First-principles data

Calculations on ZnCdMg2Te4 (#156) with BLYP+D3(BJ) yield a Debye temperature Θ_D from the average sound velocity of 171.6 K.
With PBE, we obtain for infinite-layer CuCaO2 a Debye temperature Θ_D from the average sound velocity of 527.5 K.